DFT results

Within transition-state theory on r2SCAN on r2SCAN+rVV10 geometries, one triplet O2 molecule in a-SiOₓ (x = 1.5, Si44O66 model) (remark: not checked against measurements; the glass is a bond-switching model; the search can miss sites where the gas takes an electron or reacts; uncertain by an order of magnitude or more; a real film may be far more permeable) is found to have a log₁₀[P/(mol m⁻¹ s⁻¹ Pa⁻¹)] for the dilute gas at 25 °C, 5-cell median of -30.1, a log₁₀[P/(mol m⁻¹ s⁻¹ Pa⁻¹)] for the dilute gas at 200 °C, 5-cell median of -24.6, a log₁₀[P/(mol m⁻¹ s⁻¹ Pa⁻¹)] for the dilute gas at 400 °C, 5-cell median of -21.8 and a log₁₀[P/(mol m⁻¹ s⁻¹ Pa⁻¹)] for the dilute gas at 900 °C, 5-cell median of -18.7.
Within transition-state theory on r2SCAN+rVV10, one H2 molecule in silicon-rich hydrogenated amorphous silicon nitride (SiN:H) with 13% H (modelled as Si52N56H16) (at one cell's bottleneck, in a ring of 7 Si and 5 N atoms, centred 1.3 Å from the nearest atom of the undisturbed glass, closest contact H to H 1.54 Å) (remark: not checked against measurements; the glass is a bond-switching model; uncertain by an order of magnitude or more; a real film may be far more permeable) is found to have a base-10 logarithm of the gas permeability of that cell in mol/(m·s·Pa) at 25 °C in the dilute limit of -59.4, a base-10 logarithm of the gas permeability of that cell in mol/(m·s·Pa) at 200 °C in the dilute limit of -42.5 and a base-10 logarithm of the gas permeability of that cell in mol/(m·s·Pa) at 400 °C in the dilute limit of -33.9.
One triplet O2 molecule in non-crystalline GeS2 was studied in transition-state theory on r2SCAN on r2SCAN+rVV10 geometries (remark: not checked against measurements; a learned potential made the glass; the search can miss sites where the gas takes an electron or reacts; uncertain by an order of magnitude or more; a real film may be far more permeable; in some cells one of the path's saddles is unconfirmed, so the barrier may be too low, or the top is approximate, as no saddle converged), where its log₁₀[P/(mol m⁻¹ s⁻¹ Pa⁻¹)] for the dilute gas at 25 °C, 5-cell median equals -24.0, its log₁₀[P/(mol m⁻¹ s⁻¹ Pa⁻¹)] for the dilute gas at 200 °C, 5-cell median equals -20.6 and its log₁₀[P/(mol m⁻¹ s⁻¹ Pa⁻¹)] for the dilute gas at 400 °C, 5-cell median equals -18.7.
Within transition-state theory on r2SCAN on r2SCAN+rVV10 geometries, one HF molecule in non-crystalline GeO2 (remark: not checked against measurements; a learned potential made the glass; may hold only below about 10^1 Pa; uncertain by an order of magnitude or more; a real film may be far more permeable; in some cells a lower path may be missing, or the gas reacts beyond the saddle, or one of the path's saddles is unconfirmed, so the barrier may be too low) is found to have a log₁₀[P/(mol m⁻¹ s⁻¹ Pa⁻¹)] for the dilute gas at 25 °C, 5-cell median of -15.2.
One Kr atom in organosilicate glass (SiCOH) with one methyl group to each Si (modelled as Si22C22O33H66) (at one cell's bottleneck, centred 1.63 Å from the nearest atom of the undisturbed glass, closest contact Kr to H 2.71 Å) was studied in transition-state theory on r2SCAN+rVV10 (remark: not checked against measurements; the glass is a bond-switching model; uncertain by an order of magnitude or more; a real film may be far more permeable), where its base-10 logarithm of the gas permeability of that cell in mol/(m·s·Pa) at 25 °C in the dilute limit equals -17.3, its base-10 logarithm of the gas permeability of that cell in mol/(m·s·Pa) at 200 °C in the dilute limit equals -16.0 and its base-10 logarithm of the gas permeability of that cell in mol/(m·s·Pa) at 400 °C in the dilute limit equals -15.3.
Within transition-state theory on r2SCAN+rVV10, one H2O molecule in non-crystalline LaAlO3 (remark: not checked against measurements; a learned potential made the glass; for the intact gas, which may also react with the glass; may be too low, as a cell with no path isn't counted; uncertain by an order of magnitude or more; a real film may be far more permeable; in some cells the gas reacts beyond the saddle, or one of the path's saddles is unconfirmed, so the barrier may be too low, or a lower path may be missing) is found to have a log10 of the permeability in mol/(m s Pa) at 200 °C, dilute gas, median from one cell of -33.2 and a log10 of the permeability in mol/(m s Pa) at 400 °C, dilute gas, median from one cell of -28.3.
Within transition-state theory on r2SCAN+rVV10, one Kr atom in amorphous Ga2O3 (at one cell's bottleneck, in a ring of 6 Ga and 6 O atoms, centred 1.23 Å from the nearest atom of the undisturbed glass, closest contact Kr to O 2.53 Å) (remark: not checked against measurements; a learned potential made the glass; bonds of the glass change; a lower path may be missing; uncertain by an order of magnitude or more; a real film may be far more permeable) is found to have a base-10 logarithm of the gas permeability of that cell in mol/(m·s·Pa) at 25 °C in the dilute limit of -108.1, a base-10 logarithm of the gas permeability of that cell in mol/(m·s·Pa) at 200 °C in the dilute limit of -73.4 and a base-10 logarithm of the gas permeability of that cell in mol/(m·s·Pa) at 400 °C in the dilute limit of -55.8.
One Ar atom in non-crystalline WO3 (bottleneck of one cell, d(center–nearest atom) = 3.4 Å in the unperturbed host, guest–host d_min = 3.40 Å for Ar···O) was studied in transition-state theory on r2SCAN+rVV10 (remark: not checked against measurements; a learned potential made the glass; its cells are open ones, with large voids; may hold only below about 10^5 Pa; one of the path's saddles is unconfirmed, so the barrier may be too low; uncertain by an order of magnitude or more; a real film may be far more permeable), where its base-10 logarithm of the gas permeability of that cell in mol/(m·s·Pa) at 25 °C in the dilute limit equals -11.0.
Within transition-state theory on r2SCAN on r2SCAN+rVV10 geometries, one H2 molecule in non-crystalline GeSe (remark: not checked against measurements; a learned potential made the glass; uncertain by an order of magnitude or more; a real film may be far more permeable; in some cells the top is approximate, as no saddle converged, or a lower path may be missing) is found to have a log₁₀[P/(mol m⁻¹ s⁻¹ Pa⁻¹)] for the dilute gas at 25 °C, 5-cell median of -28.1, a log₁₀[P/(mol m⁻¹ s⁻¹ Pa⁻¹)] for the dilute gas at 200 °C, 5-cell median of -22.5 and a log₁₀[P/(mol m⁻¹ s⁻¹ Pa⁻¹)] for the dilute gas at 400 °C, 5-cell median of -19.5.
One CO2 molecule in amorphous As2Se3 was studied in transition-state theory on rev-vdW-DF2 on r2SCAN+rVV10 geometries (remark: not checked against measurements; a learned potential made the glass; uncertain by an order of magnitude or more; a real film may be far more permeable; in some cells a lower path may be missing, or the top is approximate, as no saddle converged), where its log₁₀[P/(mol m⁻¹ s⁻¹ Pa⁻¹)] for the dilute gas at 25 °C, 5-cell median equals -29.3, its log₁₀[P/(mol m⁻¹ s⁻¹ Pa⁻¹)] for the dilute gas at 200 °C, 5-cell median equals -24.2 and its log₁₀[P/(mol m⁻¹ s⁻¹ Pa⁻¹)] for the dilute gas at 400 °C, 5-cell median equals -21.5.
Within transition-state theory on r2SCAN+rVV10, one H2O molecule in non-crystalline TiO2 (at one cell's bottleneck, in a ring of 7 Ti and 7 O atoms, centred 1.6 Å from the nearest atom of the undisturbed glass, closest contact H to O 1.48 Å) (remark: not checked against measurements; a learned potential made the glass; bonds of the glass change; may hold only below about 10^1 Pa; for the intact gas, which may also react with the glass; a lower path may be missing; uncertain by an order of magnitude or more; a real film may be far more permeable) is found to have a base-10 logarithm of the gas permeability of that cell in mol/(m·s·Pa) at 25 °C in the dilute limit of -43.4.
Within transition-state theory on PBE0-D3(BJ) on r2SCAN+rVV10 geometries, one Kr atom in amorphous SnO2 (remark: not checked against measurements; a learned potential made the glass; uncertain by an order of magnitude or more; a real film may be far more permeable; in some cells a lower path may be missing, or what the saddle joins is unconfirmed, or one of the path's saddles is unconfirmed, so the barrier may be too low, or the top is approximate, as no saddle converged) is found to have a log₁₀[P/(mol m⁻¹ s⁻¹ Pa⁻¹)] for the dilute gas at 25 °C, 5-cell median of -115.0, a log₁₀[P/(mol m⁻¹ s⁻¹ Pa⁻¹)] for the dilute gas at 200 °C, 5-cell median of -77.9 and a log₁₀[P/(mol m⁻¹ s⁻¹ Pa⁻¹)] for the dilute gas at 400 °C, 5-cell median of -59.1.
Within transition-state theory on r2SCAN+rVV10, one NH3 molecule in non-crystalline GeSe2 (bottleneck of one cell, d(center–nearest atom) = 2.15 Å in the unperturbed host, guest–host d_min = 2.62 Å for H···Se) (remark: not checked against measurements; a learned potential made the glass; one of the path's saddles is unconfirmed, so the barrier may be too low; a lower path may be missing; uncertain by an order of magnitude or more; a real film may be far more permeable) is found to have a base-10 logarithm of the gas permeability of that cell in mol/(m·s·Pa) at 200 °C in the dilute limit of -18.3 and a base-10 logarithm of the gas permeability of that cell in mol/(m·s·Pa) at 400 °C in the dilute limit of -17.2.
One Ar atom in amorphous Y2Si2O7 (at one cell's bottleneck, in a ring of 2 Y, 3 Si and 5 O atoms, centred 1.68 Å from the nearest atom of the undisturbed glass, closest contact Ar to O 2.43 Å) was studied in transition-state theory on r2SCAN+rVV10 (remark: not checked against measurements; a learned potential made the glass; uncertain by an order of magnitude or more; a real film may be far more permeable), where its base-10 logarithm of the gas permeability of that cell in mol/(m·s·Pa) at 25 °C in the dilute limit equals -65.0, its base-10 logarithm of the gas permeability of that cell in mol/(m·s·Pa) at 200 °C in the dilute limit equals -46.3, its base-10 logarithm of the gas permeability of that cell in mol/(m·s·Pa) at 400 °C in the dilute limit equals -36.8 and its base-10 logarithm of the gas permeability of that cell in mol/(m·s·Pa) at 900 °C in the dilute limit equals -27.2.
Within transition-state theory on r2SCAN on r2SCAN+rVV10 geometries, one H2O molecule in non-crystalline Na2Si2O5 (remark: not checked against measurements; a learned potential made the glass; may hold only below about 10^-8 Pa; for the intact gas, which may also react with the glass; uncertain by an order of magnitude or more; a real film may be far more permeable; in some cells one of the path's saddles is unconfirmed, so the barrier may be too low, or a lower path may be missing) is found to have a log₁₀[P/(mol m⁻¹ s⁻¹ Pa⁻¹)] for the dilute gas at 25 °C, 5-cell median of -22.7.
One He atom in hydrogenated amorphous silicon carbide (SiC:H) with 42% H (modelled as Si40C44H60) (at one cell's bottleneck, in a ring of 13 Si and 13 C atoms, centred 1.23 Å from the nearest atom of the undisturbed glass, closest contact He to H 1.78 Å) was studied in transition-state theory on r2SCAN+rVV10 (remark: not checked against measurements; the glass is a bond-switching model; uncertain by an order of magnitude or more; a real film may be far more permeable), where its base-10 logarithm of the gas permeability of that cell in mol/(m·s·Pa) at 25 °C in the dilute limit equals -24.0, its base-10 logarithm of the gas permeability of that cell in mol/(m·s·Pa) at 200 °C in the dilute limit equals -20.1 and its base-10 logarithm of the gas permeability of that cell in mol/(m·s·Pa) at 400 °C in the dilute limit equals -18.0.
Within transition-state theory on r2SCAN+rVV10, one NH3 molecule in borosilicate glass with an atomic ratio B:Si = 4:15 (modeled as Si30B8O72) (at one cell's bottleneck, in a ring of 8 Si, 2 B and 10 O atoms, centred 2.02 Å from the nearest atom of the undisturbed glass, closest contact H to O 2.28 Å) (remark: not checked against measurements; the glass is a bond-switching model; may hold only below about 10^-2 Pa; uncertain by an order of magnitude or more; a real film may be far more permeable) is found to have a base-10 logarithm of the gas permeability of that cell in mol/(m·s·Pa) at 25 °C in the dilute limit of -14.9.
One Ne atom in non-crystalline La2Si2O7 (at one cell's bottleneck, in a ring of 4 La and 4 O atoms, centred 1.61 Å from the nearest atom of the undisturbed glass, closest contact Ne to O 2.23 Å) was studied in transition-state theory on r2SCAN+rVV10 (remark: not checked against measurements; a learned potential made the glass; bonds of the glass change; uncertain by an order of magnitude or more; a real film may be far more permeable), where its base-10 logarithm of the gas permeability of that cell in mol/(m·s·Pa) at 25 °C in the dilute limit equals -37.5, its base-10 logarithm of the gas permeability of that cell in mol/(m·s·Pa) at 200 °C in the dilute limit equals -28.7, its base-10 logarithm of the gas permeability of that cell in mol/(m·s·Pa) at 400 °C in the dilute limit equals -24.2 and its base-10 logarithm of the gas permeability of that cell in mol/(m·s·Pa) at 900 °C in the dilute limit equals -19.7.
Within transition-state theory on r2SCAN+rVV10, one Ne atom in amorphous HfAl2O5 (at one cell's bottleneck, in a ring of 3 Al, 1 Hf and 4 O atoms, centred 2.01 Å from the nearest atom of the undisturbed glass, closest contact Ne to O 2.18 Å) (remark: not checked against measurements; a learned potential made the glass; bonds of the glass change; uncertain by an order of magnitude or more; a real film may be far more permeable) is found to have a base-10 logarithm of the gas permeability of that cell in mol/(m·s·Pa) at 25 °C in the dilute limit of -54.3, a base-10 logarithm of the gas permeability of that cell in mol/(m·s·Pa) at 200 °C in the dilute limit of -39.5 and a base-10 logarithm of the gas permeability of that cell in mol/(m·s·Pa) at 400 °C in the dilute limit of -32.0.
One Kr atom in non-crystalline Sc2O3 (at one cell's bottleneck, in a ring of 4 Sc and 4 O atoms, centred 1.62 Å from the nearest atom of the undisturbed glass, closest contact Kr to O 2.41 Å) was studied in transition-state theory on r2SCAN+rVV10 (remark: not checked against measurements; a learned potential made the glass; bonds of the glass change; a lower path may be missing; uncertain by an order of magnitude or more; a real film may be far more permeable), where its base-10 logarithm of the gas permeability of that cell in mol/(m·s·Pa) at 25 °C in the dilute limit equals -116.9, its base-10 logarithm of the gas permeability of that cell in mol/(m·s·Pa) at 200 °C in the dilute limit equals -79.1 and its base-10 logarithm of the gas permeability of that cell in mol/(m·s·Pa) at 400 °C in the dilute limit equals -59.9.